Calculated properties

formula  symmetry  case  theory  remark  result
bare WC(0001), ending in W  -  ordered monolayer of the amine C12H27N (R-NH2 → RNH2*, R = dodecyl)  rev-vdW-DF2  this kind of calculation missed its lab check  most favourable monolayer density in terms of energy per molecule (of 3.9, 4.55 and 5.47) 3.90 molecules/nm²
otherwise clean GaAs(001)-β2(2×4)  -  reaction Ga(C2H5)2* → GaC2H5* + H* + C2H4(g) (β-hydride elimination; the group's β H atom goes to a surface As atom that is two bonds from its site) at a threefold atom at the trench's edge and the dimer atom that it bears (Ga-H and As-Ga(C2H5)2), 2.55 nm² cell  r²SCAN+rVV10  the initial surface has a lower form  difference in zero-point energy between the separated products and the reactant state (products minus reactant) -0.19 eV
Ti2AlN  P63/mmc  MAX-phase structure, in tension along [10-10], other stresses relaxed  r2SCAN  -  true tensile stress at 15% strain 24.3 GPa; true tensile stress at 17.5% strain 25.2 GPa; true tensile stress at 20% strain 25.6 GPa; true tensile stress at 22.5% strain 25.8 GPa; true tensile stress at 25% strain 25.8 GPa; true tensile stress at 27.5% strain 25.4 GPa
amorphous oxide of Ga and Zn in the atomic ratio 1:5  -  O atom (bonded to 1 Ga and 3 Zn; 3.58 Å from the defect) at interstitial H (charge -1; as a hydroxyl; nearest metals Zn at 2.3 Å, Zn at 2.4 Å, Zn at 2.5 Å, Ga at 2.5 Å and Zn at 2.7 Å)  LAK on r²SCAN geometries  such values missed their lab check; a learned potential made the glass; metals trap two of the electrons, and in HSE06 such forms are almost never as stable as charge +1; includes a lasting rearrangement of the glass  NQCC C_Q for ¹⁷O 3.43 MHz
Ti(CH3)Cl3_ad → TiCl3_ad + CH3_ad on C-precovered Al3Ti(110) (Al-term., 10.7 C_ad/nm²)  -  1.4 nm² cell  rev-vdW-DF2  this method missed its lab check on clean surfaces' barriers; the surface itself rearranges; the layer rearranges into a lower form than its reference; an adsorbed state may be short-lived; it may split as it lands; the layer has a lower arrangement that the search missed; counts from the reactant's rearranged layer; the top may be too high, as its layer is in a higher form than the reactant's; may include a further rebuilding of the surface  intrinsic activation energy of the surface step, from the adsorbed reactant 0.60 eV
uncovered (111) face of copper  -  Co atom (bonded to 4 C, and to 3 Cu of the surface; one of 2 alike) of intact adsorbed dicobalt hexacarbonyl tert-butylacetylene, coverage 0.67 per nm²  RPBE ΔSCF on r²SCAN+rVV10 geometries  its lab check passed, but had no case like this; partly dissociated, with a bond stretched by over 18%; its calibration, in a metal, may not carry over; less sure for a transition metal in a compound  Co 2p3/2 core-level binding energy relative to EF (calibrated against one experimental peak) 779.42 eV
HfO2 (hafnium oxide)  -  hafnium recoil atom, monoclinic baddeleyite structure, axes a < b < c, β = 99°, bonded to 7 O, 192-atom cell at 0 K, kicked along [-0.6 -0.44 1], 25° from pointing at a bonded neighbour, on a line that passes 0.9 Å from the O atom 2.0 Å ahead, one trajectory after a recoil of 17.2 eV  RPBE on r²SCAN geometries  not checked against measurements  total formation energy of the relaxed residual defects 2.86 eV
amorphous indium silicon oxide (In:Si = 5:1 in atomic ratio) with interstitial hydrogen  -  mean over sites, Fermi level at the conduction band minimum, against ½H2  HSE06  a learned potential made the glass; not checked against measurements  formation energy of the defect in the +1 charge state -1.00 eV; formation energy of the defect with charge -1 (non-hydride configurations excluded at charge -1) 1.20 eV